[PBEsol ΔSCF on r2SCAN+rVV10 geometries] bare monoclinic HfO2(-111), C atom (in C4F5; bonded to 2 C) of reacted hexafluorobutadiene (split into C4F5 (on Hf and O) and F (on Hf)), coverage 0.76 per nm² (remark: not checked against measurements; other products may be lower): core-level C 1s binding-energy shift (relative to C bonded to 2 C and F in gaseous C4F6) = -3.62 eV
[PBEsol ΔSCF on r2SCAN+rVV10 geometries] hydroxylated α-Al₂O₃(0001) surface with 15.3 bridging OH groups per nm², C atom (bonded to 3 H and Al; one of 3 alike) of intact adsorbed AlMe3, coverage 0.73 × 10¹⁴ cm⁻² (remark: not checked against measurements): C 1s binding energy shift relative to C bonded to 3 H and Al in gas-phase trimethylaluminum = -1.81 eV
[r2SCAN ΔSCF on r2SCAN+rVV10 geometries] α-quartz SiO₂(0001) surface at a geminal hydroxyl coverage of 9.7 nm⁻², C atom (in C12H33HfN4; bonded to 3 H and N; 1.6 Å above the adsorbate-free surface's top heavy atom; one of 2 alike) of reacted Hf(NEtMe)4 (turned into C12H33HfN4 (with H from the slab, on O)), coverage 0.70 × 10¹⁴ cm⁻² (remark: not checked against measurements; other products may be lower): C 1s BE shift with respect to C attached to 3 H and one N in gas-phase tetrakis(ethylmethylamino)hafnium = -0.58 eV, carbon 1s chemical shift (initial-state part only) vs. C bonded to 3 H and N in gas-phase tetrakis(ethylmethylamino)hafnium = 0.20 eV, final-state contribution to the C 1s core-level shift relative to C bonded to 3 H and N in gas-phase Hf(NEtMe)4 = -0.78 eV
[HSE06 ΔSCF on r2SCAN+rVV10 geometries] bare Si(100), with buckled dimers (p(2×2)), C atom (bonded to 3 H and N; one of 8 alike) of intact adsorbed Ti(NMe2)4, coverage 0.85 per nm² (remark: not checked against measurements; partly dissociated, with a bond stretched by over 18%): C 1s XPS chemical shift vs. C bonded to 3 H and N in gas-phase Ti[N(CH3)2]4 = -0.07 eV
[HSE06 ΔSCF on r2SCAN+rVV10 geometries] hydroxylated bixbyite In₂O₃(111) substrate with 3.4 × 10¹⁴ bridging OH groups/cm², C atom (in C9H24HfN3; bonded to 2 H, N and C; one of 3 alike) of the adsorbed product of the step O-H* + Hf(NEtMe)4 → O-Hf(NEtMe)3* + HNEtMe, coverage 0.56 × 10¹⁴ cm⁻² (remark: not checked against measurements; the product may have lower forms): C 1s core-level shift with respect to C bound to 2 H, N and C in gaseous TEMAH = -1.49 eV
[r2SCAN ΔSCF on r2SCAN+rVV10 geometries] pristine Mo(110), C atom (bonded to 3 H and C; one of 2 alike) of intact adsorbed 3-hexyne, coverage 0.89 × 10¹⁴ cm⁻² (remark: not checked against measurements): core-level C 1s binding-energy shift (relative to C bonded to 3 H and C in gaseous hexyne, after adding the adsorbate-free surface's work function) = -1.09 eV, initial-state part of the C 1s shift (relative to C bonded to 3 H and C in gaseous hexyne, after adding the adsorbate-free surface's work function) = 0.94 eV, final-state (screening) part of the C 1s shift (relative to C bonded to 3 H and C in gaseous hexyne, after adding the adsorbate-free surface's work function) = -2.03 eV
[HSE06 ΔSCF on r2SCAN+rVV10 geometries] amorphous Si₃N₄ with NH₂ and NH surface densities of 4.3 and 4.3 nm⁻², respectively, C atom (bonded to 3 H and Al; one of 2 alike) of intact adsorbed AlMe2(OiPr), coverage 0.86 × 10¹⁴ cm⁻² (remark: not checked against measurements; one small patch, and a learned potential made the glass; the surface is metastable, as it has a lower form): ΔBE(C 1s) vs. C bonded to 3 H and Al in AlMe2(OiPr)(g) = -2.21 eV
[HSE06 ΔSCF on r2SCAN+rVV10 geometries] bare non-crystalline InGaZnO₄, C atom (bonded to H and 2 C; one of 3 alike) of intact adsorbed pyridine, coverage 0.86 × 10¹⁴ cm⁻² (remark: not checked against measurements; one small patch, and a learned potential made the glass): core-level C 1s binding-energy shift (relative to C bonded to H and 2 C in gaseous pyridine, 1.39 and 1.39 Å from its heavy neighbours) = 0.82 eV
[RPBE ΔSCF on r2SCAN+rVV10 geometries] pristine Ru(0001), C atom (in C12H13Ru; bonded to H, 2 C and Ru; C-C 1.44 to 1.52 Å, C-Ru 2.19 Å) of reacted (benzene)(1,3-cyclohexadiene)ruthenium (split into C12H13Ru (on Ru) and H (on Ru)), coverage 0.99 × 10¹⁴ cm⁻² (remark: not checked against measurements; other products may be lower): core-level C 1s binding-energy shift (relative to C bonded to H, 2 C and Ru in gaseous Ru(C6H6)(chd), 1.43, 1.52 and 2.16 Å from its heavy neighbours, after adding the adsorbate-free surface's work function) = -0.45 eV
[PBEsol ΔSCF on r2SCAN geometries] 4H-SiC (P63mc), Cl on C's site next to interstitial H, 4H polytype, charge 0, on the C site with 4 Si at 1.88 to 1.90 Å, atom: C with 4 Si at 1.83 to 1.91 Å, 3.1 Å from the defect (remark: such values missed their lab check): ΔEB(C 1s) relative to the same site in the perfect lattice = 0.35 eV, C 1s XPS chemical shift vs. the mean of all carbon sites in the defect-free crystal = 0.32 eV
[r2SCAN ΔSCF on r2SCAN+rVV10 geometries] AlN(10-10), with one NH2 on each top Al and one H on each top N, C atom (in C2H7AlN; bonded to 2 H, C and Al) of the adsorbed product of the step N-AlEt2* + NH3 → N-AlEt(NH2)* + C2H6 (earlier: AlEt3 monomer binds at N-H and loses Et as C2H6), coverage 1.08 per nm² (remark: not checked against measurements; the product may have lower forms): ΔBE(C 1s) vs. C bonded to 2 H, C and Al in AlEt3(g) = -1.51 eV, initial-state part of the C 1s shift (relative to C bonded to 2 H, C and Al in gaseous AlEt3) = -0.36 eV, final-state (screening) part of the C 1s shift (relative to C bonded to 2 H, C and Al in gaseous AlEt3) = -1.15 eV